DFT results

Crystal & System & Method & Remark & Result \\
\hline
pristine W(110) & reaction [C4H7O]* + Mo(cht)(CO)3 → [C4H7O]Mo(cht)(CO)2* + CO (Mo(cht)(CO)3 = tricarbonyl(cycloheptatriene)molybdenum) at a full inhibitor layer of butanal (bound by butanal → C4H7O* + ½ H2; 4.0 per nm²), less one molecule per cell,, 1.48 nm² supercell, gas pressure 10 Pa & transition-state theory on rev-vdW-DF2//r²SCAN+rVV10 & not checked against measurements; a spectator ligand has slipped on or left its metal; an unconfirmed saddle; the separated products may be too high; with estimated vibrations & log10 of the net rate per site in s⁻¹, ignoring competing reactions (150 °C) -10.7; log10 of the net rate per site in s⁻¹, ignoring competing reactions (250 °C) -6.2; log10 of the net rate per site in s⁻¹, ignoring competing reactions (350 °C) -3.1 \\
Ru(0001) with a (2×2) overlayer of 0.25 ML O in hcp hollow sites & reaction [C4H9S]* + HfCl4 → Cl* + [C4H9S]HfCl3 at a full inhibitor layer of butanethiol (bound by BuSH → C4H9S* + ½ H2; 5.7 per nm²), in-plane cell area 1.76 nm² & rev-vdW-DF2//r²SCAN+rVV10 & not checked against measurements & reaction energy (from the separated reactants to the separated products) 1.66 eV \\
aminated m-HfO$_2$(001) (3.8 μ-NH$_2$ and 3.8 μ-OH per nm²) & reaction [C6H6N]* + HfCl4 → Cl* + [C6H6N]HfCl3 at a full inhibitor layer of aniline (bound by aniline + NH2* → C6H6N* + NH3; 3.8 per nm²), in-plane cell area 1.06 nm² & optB88-vdW//r²SCAN+rVV10 & not checked against measurements; in the adsorbed product the ligand only bridges to the surface; the slab has a lower form & reaction energy (from the separated reactants to the adsorbed products) -0.29 eV \\
pristine TiN(100) & reaction [C2H5O]* + Mo(CO)6 → [C2H5O]Mo(CO)5* + CO at a full inhibitor layer of ethanol (bound by EtOH → C2H5O* + ½ H2; 6.7 per nm²), 1.78 nm² supercell, gas pressure 10 Pa & transition-state theory on r²SCAN+rVV10 & not checked against measurements; from a constrained structure, not a true saddle; its electronic state is in doubt; with estimated vibrations & log10 of the prefactor of the reaction from the adsorbed state in s⁻¹ (250 °C) 10.6; log10 of the rate constant of the reaction from the adsorbed state in s⁻¹ (250 °C) -28.4 \\
bare Cu(111) & reaction HfCpCl3 → Hf(C5H5)Cl2* + Cl* (HfCpCl3 = trichloro(cyclopentadienyl)hafnium) at a full inhibitor layer of acetic acid (bound by AcOH → C2H3O2* + ½ H2; 6.7 per nm²), 1.48 nm² cell & optB88-vdW//r²SCAN+rVV10 & not checked against measurements; the inhibitors move aside, over an unknown barrier & reaction energy (from the separated reactants to the adsorbed products) -0.93 eV \\
clean, unfunctionalized surface of amorphous Al$_2$O$_3$ & reaction Ru(dmbd)(CO)3 → RuC9H10O3* (in which its C bonds to the surface's O; Ru(dmbd)(CO)3 = tricarbonyl(2,3-dimethylbutadiene)ruthenium), in-plane cell area 1.11 nm² & optB88-vdW//r²SCAN+rVV10 & not checked against measurements; one patch of a glass that a learned potential made & reaction energy (from the separated reactants to the adsorbed products) -1.19 eV \\
disordered RuO2 layer on Ru(0001), with 3.8 OH per nm² (a model of ruthenium's native oxide) & reaction [C4H9S]* + Ru(EtCp)2 → EtCp* + [C4H9S]Ru(EtCp) (Ru(EtCp)2 = bis(ethylcyclopentadienyl)ruthenium) at a full inhibitor layer of butanethiol (bound by BuSH + OH* → C4H9S* + H2O; 3.8 per nm²), 1.57 nm² cell & r²SCAN+rVV10 & not checked against measurements; one patch of a glass that a learned potential made & reaction energy (from the separated reactants to the separated products) 3.39 eV \\
amorphous Si$_3$N$_4$ surface with 4.3 NH$_2$ nm⁻² and 4.3 NH nm⁻² & reaction N-H* + Hf(NMe2)4 → N-Hf(NMe2)3* + HNMe2 (Hf(NMe2)4 = tetrakis(dimethylamido)hafnium) at a full inhibitor layer of pinacolborane (bound by HBpin + H* → BC6H12O2* + H2; 1.7 per nm²), less one molecule per cell,, in-plane cell area 1.16 nm² & rev-vdW-DF2//r²SCAN+rVV10 & not checked against measurements; crowded by its periodic images; its edge-sharing tetrahedra may be unusually reactive; one patch of a glass that a learned potential made; the slab has a lower form & activation barrier (from the adsorbed state) 0.20 eV \\
pristine Rh(111) & reaction [C6H6N]* + HfCl4 → Cl* + [C6H6N]HfCl3 at a full inhibitor layer of aniline (bound by aniline → C6H6N* + ½ H2; 3.0 per nm²), 0.99 nm² supercell, gas pressure 10 Pa & transition-state theory on r²SCAN+rVV10 & not checked against measurements; from a constrained structure, not a true saddle; r2SCAN+rVV10's magnetism here may be an artefact; the separated products may be too high; with estimated vibrations & log10 of the net rate per site in s⁻¹, ignoring competing reactions (150 °C) 4.0; log10 of the net rate per site in s⁻¹, ignoring competing reactions (250 °C) 3.6; log10 of the net rate per site in s⁻¹, ignoring competing reactions (350 °C) 3.7 \\
a-MoO$_3$ with 4.1 OH/nm² (Mo native oxide model) & reaction [C2H5O]* + Ru(EtCp)2 → EtCp* + [C2H5O]Ru(EtCp) (Ru(EtCp)2 = bis(ethylcyclopentadienyl)ruthenium) at a full inhibitor layer of ethanol (bound by EtOH + OH* → C2H5O* + H2O; 3.4 per nm²), less one molecule per cell,, 1.46 nm² supercell, gas pressure 10 Pa & transition-state theory on optB88-vdW//r²SCAN+rVV10 & not checked against measurements; no saddle was found; one patch of a glass that a learned potential made; the adsorbed precursor is ionized, so this holds only at about one per cell; the products lie above the transition state; with estimated vibrations & log10 of the net rate per site in s⁻¹, ignoring competing reactions (150 °C) -21.5; log10 of the net rate per site in s⁻¹, ignoring competing reactions (250 °C) -16.2; log10 of the net rate per site in s⁻¹, ignoring competing reactions (350 °C) -13.1 \\
amorphous SiO2 with 4.1 OH per nm² & reaction Mo(MeCp)(CO)2(NO) → Mo(MeCp)(CO)(NO)* + CO (Mo(MeCp)(CO)2(NO) = dicarbonyl(methylcyclopentadienyl)(nitrosyl)molybdenum) at a full inhibitor layer of acetic acid (bound by AcOH + OH* → C2H3O2* + H2O; 3.4 per nm²), less one molecule per cell,, 1.45 nm² cell & rev-vdW-DF2//r²SCAN+rVV10 & not checked against measurements; an unconfirmed saddle; one patch of a glass that a learned potential made; the slab has a lower form & transition-state energy (relative to the separated reactants) 1.21 eV; activation barrier (from the adsorbed state) 1.84 eV; shift of the transition-state energy by the inhibitor (inhibited less uninhibited surface, each at its best site) 0.31 eV \\
amorphous Ta2O5 with 4.7 OH per nm², carrying the product of O-H* + Mo(C6H6)2 → O-Mo(C6H6)(C6H6·H)* & reaction Mo(C6H6)(C6H6·H)* + H2 → MoH(C6H6)* + C6H6·H2, 1.27 nm² cell, gas at 10 Pa & transition-state theory on HSE06-D3(BJ)//r²SCAN+rVV10 & not checked against measurements; one patch of a glass that a learned potential made; the slab has a lower form; with estimated vibrations & Arrhenius activation energy of desorption of the gaseous product (250 °C) 2.01 eV; log10 of the rate constant of desorption of the gaseous product in s⁻¹ (250 °C) -0.6 \\
amorphous TiO$_2$ surface with 4.1 OH per nm², after Ru(cymene)(chd) adsorption via H transfer from O-H* to chd, giving O-Ru(cymene)(chd·H)* & reaction Ru(cymene)(chd·H)* + H2 → RuH(cymene)* + chd·H2, 1.46 nm² supercell, gas pressure 10 Pa & transition-state theory on rev-vdW-DF2//r²SCAN+rVV10 & not checked against measurements; a lower path may exist; an approximate top, which may be no true saddle; one patch of a glass that a learned potential made & Arrhenius activation energy of the reaction from the adsorbed state (250 °C) 1.10 eV; log10 of the rate constant of the reaction from the adsorbed state in s⁻¹ (250 °C) -0.1; log10 of the reverse rate constant in s⁻¹ (250 °C) 6.5; log10 of the reaction probability per collision (250 °C) -13.2 \\
hydroxylated w-ZnO(0001) with 5.6 bridging OH nm⁻² & reaction HfCl4 → HfCl3* + Cl* at a full inhibitor layer of butanethiol (bound by BuSH + OH* → C4H9S* + H2O; 5.5 per nm²), less one molecule per cell,, 1.44 nm² supercell, gas pressure 10 Pa & transition-state theory on r²SCAN+rVV10 & not checked against measurements; from a constrained structure, not a true saddle; the polar slab has an unscreened field; the top may be a constrained point on the way into the layer; the top of the way in, as none of the reaction's own was located; with estimated vibrations & log10 of the prefactor of the reaction from the adsorbed state in s⁻¹ (250 °C) 13.1; log10 of the rate constant of the reaction from the adsorbed state in s⁻¹ (250 °C) 2.0 \\